DFT results

formula & symmetry & system & functional & remark & result \\
\hline
bare Ru(0001) surface & - & reaction Ru(tmm)(CO)3 → Ru(tmm)(CO)2* + CO* (Ru(tmm)(CO)3 = tricarbonyl(trimethylenemethane)ruthenium) at a full inhibitor layer of C6H6 (bound by C6H6 → C6H6*; 2.5 per nm²), less one molecule per cell,, 1.57 nm² supercell, gas pressure 10 Pa & transition-state theory on rev-vdW-DF2//r2SCAN+rVV10 & not checked against measurements; with estimated vibrations & activation energy of the reaction from the adsorbed state, from the local Arrhenius slope at 250 °C 0.12 eV; log10 k_fwd (k_fwd in s⁻¹, adsorbed reactant) at 250 °C 12.0; lg(k_rev/s⁻¹), T = 250 °C 8.6; log₁₀ of the forward reaction rate per surface site (s⁻¹) at 250 °C, back reaction ignored 4.2 \\
otherwise Cl-covered Si(001)-2×1 with rebonded SB steps & - & reaction CH3* + H* → CH4(g) (recombinative desorption) at two neighbouring rebonded atoms at a step's foot (Ge-CH3 and Ge-H), 4.73 nm² cell & rev-vdW-DF2//r2SCAN+rVV10 & not checked against measurements; a state with two lone dangling bonds may have a lower, spin-polarized form & E_rxn to fully separated products 1.28 eV; reaction energy to the adsorbed products, before desorption 0.94 eV; desorption energy of the gas-phase product 0.34 eV \\
alpha-quartz SiO2 & P3221 & interstitial Si, net spin 0 μB at charge +2 and 1 μB at charge +1, in a metastable form at charge +2 & DFT-HSE06 & one vibration describes it poorly; such values missed their lab check & Huang–Rhys factor in charge state +2, starting from the geometry of charge state +1 63; effective phonon energy ħΩ in charge state +2, along the +2/+1 configuration coordinate 34 meV; Huang–Rhys factor in charge state +1, starting from the geometry of charge state +2 110; effective phonon energy ħΩ in charge state +1, along the +2/+1 configuration coordinate 20 meV; PL band width W(0 K) for electron capture by the +2 state 0.55 eV; free-to-bound emission linewidth at 0 K (hole capture in charge state +1) 0.54 eV \\
InGaZnO4 & P2/m & interstitial Ga, with its cations ordered, net spin 0 μB at charge +3 and 1 μB at charge +2, in a metastable form at charge +3 & HISS & the same atoms are lower as another defect; one charge is never the lowest (negative U) & mass-weighted lattice relaxation ΔQ between the +3 and +2 charge states 2.66 amu^½ Å; maximum displacement of any atom between the q = +3 and q = +2 geometries 0.21 angstrom \\
otherwise Cl-passivated Si(001)-(2 × 1) surface & - & reaction Si(SiH3)4(g) → Si(SiH3)3* + SiH3* (dissociative adsorption) at the two atoms of one dimer (bare Si and bare Si), A_cell = 2.36 nm² & rev-vdW-DF2//r2SCAN+rVV10 & not checked against measurements & pre-reaction adsorption energy (negative = energetically favorable) -1.20 eV; E(product) − E(separated reactants) -1.90 eV \\
a free-standing (100) film of 8 cation layers cut from anatase (I41/amd) TiO2 & - & 2×1 cell, with 4 × (O replaced by 2 F) on each face per 72 Å² cell & one-shot HSE06 on r2SCAN+rVV10 orbitals and geometries & this method missed its lab check; the k-mesh can miss a band edge & ionization energy (IE) from the bulk VBM to the mean vacuum level of the two faces 10.40 eV \\
the reaction Al(N(CH3)2)I* → Al(N(CH3)2)* + I* on Al-terminated Al3Ti(110) & - & - & rev-vdW-DF2 & this method missed its lab check & E_a from the adsorbed reactant 1.01 eV \\
amorphous multicomponent oxide with In, Ga and Zn cations in a mole ratio of 1:1:4 & - & O atom (bonded to 1 In and 3 Zn; 3.16 Å from the defect) at an O vacancy holding two H (charge +2; as one H on metal and a hydroxyl; the missing O was bonded to 1 Ga and 2 Zn; nearest metals Ga at 1.8 Å, Zn at 1.9 Å, Zn at 2.9 Å, Ga at 3.3 Å and Zn at 3.4 Å) & LAK on r2SCAN geometries & such values missed their lab check; a learned potential made the glass & ¹⁷O C_Q -2.84 MHz \\
splitting of surface-bound CH2C(CH)CH2 into surface-bound CH2C(C)CH2 and one hydrogen adatom on the (001) face of beta-Mo2N terminated by molybdenum and nitrogen & - & - & rev-vdW-DF2 & the program warned about an electronic state & stretched C-H bond length in the TS geometry (bond breaking) 1.56 angstrom; abs(ν_imag) at the TS, rigid slab 699 cm^-1; Q_ads^TS (Bader, net) -1.32 e; zero-point energy correction to the forward activation energy -0.09 eV \\
NiSi(111) slab with one Ag atom substituted at the Ni site 0.3 Å below its Ni/Si-terminated surface & - & b < a < c setting & r2SCAN+rVV10 on rescaled rev-vdW-DF2 geometries & the same calculation in rev-vdW-DF2 missed its lab check on pure metals & E_f(Ag_Ni) vs. solid Ag and FM bulk Ni 1.33 eV; segregation energy relative to the equivalent site 4.0 Å below the surface (negative if this site is favored) -1.18 eV \\
amorphous multicomponent oxide with In, Ga and Zn cations in a mole ratio of 2:1:1 & - & In atom (bonded to 6 O; 3.93 Å from the defect) at interstitial H (charge +1; as a hydroxyl; nearest metals In at 2.6 Å, In at 2.7 Å, In at 2.7 Å, Zn at 2.8 Å and Ga at 3.2 Å) & HSE06 on r2SCAN geometries & such values missed their lab check, which had only other elements; a learned potential made the glass & indium-115 quadrupolar coupling C_Q 211 MHz \\
a-In-Ga-O (cation ratio In:Ga = 1:2) & - & O vacancy holding one H (charge 0; as H on metal; the missing O was bonded to 3 In and 1 Ga; nearest metals Ga at 1.8 Å, In at 2.2 Å, In at 2.4 Å, In at 2.8 Å and Ga at 3.0 Å) & HSE06 on r2SCAN geometries & not checked against measurements; a learned potential made the glass; this form is never the stable one in HSE06 & standard deviation of the full EPR spectrum due to In, Ga and H hyperfine splittings 276.6 mT; rms EPR linewidth ΔB_rms (whole pattern, In, Ga and H hyperfine structure, top-contributing nucleus left out) 39.1 mT; participation ratio (PR) of the spin density as a fraction of a roughly 180-atom cell 0.041 \\
phosphosilicate glass with one P to eight Si (modelled as Si32P4O74) & - & reaction P=O + HF → P(F)-OH of one molecule with one P=O bond, at one 1.45 Å bond picked for a low transition state, with the attacked P bonded to 4 O, and the double bond's O to 1 P, at the transition state & r2SCAN+rVV10 & the glass is a bond-switching model; other bonds change too; the highest of 2 saddles & net Bader charge of the phosphorus atom under attack 3.78 e; net charge of the double-bond O atom (Bader partitioning) -1.40 e; Bader charge of the molecule-derived F -0.82 e; net Bader charge on the transferring H 0.68 e \\
interstitial H in amorphous Sn-Zn oxide (Sn:Zn = 1:2) & - & charge +1, as a hydroxyl whose O is bonded to Zn at 1.94 Å, Sn at 2.12 Å, with the next O 2.01 Å from H & DFT-r2SCAN & a learned potential made the glass; this method's wavenumbers just missed their lab check & harmonic O-H stretching frequency 3487 cm^-1; O–H distance 0.978 angstrom; net Bader charge of H 0.60 e \\
alpha-Si3N4 & P31c & Ta on Si's site, on the 6c site with 4 N neighbours at a mean 1.74 Å & DFT-r2SCAN & - & Q_Bader(Ta), q = +1 2.63 e; Q_Bader(Ta), q = 0 2.29 e; Q_Bader(Ta), q = -1 1.93 e; Q_Bader(Ta), q = -3 1.64 e; Q_Bader(Ta), q = -4 1.84 e \\
hydroxylated (001) surface of monoclinic ZrO2, bearing 7.5 bridging OH groups per square nanometre & - & reaction O-Hf(NEtMe)3* + H2O → O-Hf(NEtMe)2(OH)* + HNEtMe (co-reactant's ligand exchange; following O-H* + Hf(NEtMe)4 → O-Hf(NEtMe)3* + HNEtMe; the grafted Hf is bonded to two O and one OH of the surface), in-plane supercell area 1.07 nm² & transition-state theory on HSE06-D3(BJ)//r2SCAN+rVV10 & r2SCAN+rVV10 missed its lab check on barriers; a higher saddle may lie on the way; the barrier may be largely the molecule's release from another site & base-10 logarithm of the per-site rate (s⁻¹, per free site) of barrier crossing from the gas at 1 Torr and 100 °C 2.1; base-10 logarithm of the per-site rate (s⁻¹, per free site) of barrier crossing from the gas at 1 Torr and 200 °C 2.0; base-10 logarithm of the per-site rate (s⁻¹, per free site) of barrier crossing from the gas at 1 Torr and 300 °C 1.9; base-10 logarithm of the per-site rate (s⁻¹, per free site) of barrier crossing from the gas at 1 Torr and 400 °C 1.9; log10(k/s⁻¹) from the adsorbed state at 100 °C 2.3; log10(k/s⁻¹) from the adsorbed state at 200 °C 4.4 \\